Calculated properties

We ran DFT-r2SCAN on TiCuAl2 in Fm-3m and found that its density is 4.718 g cm⁻³, its average nearest-neighbour interatomic distance is 2.664 Å, its cell parameter a is 6.152 Å and its average nearest-neighbor distance at the 8-coordinate Cu site is 2.664 Å.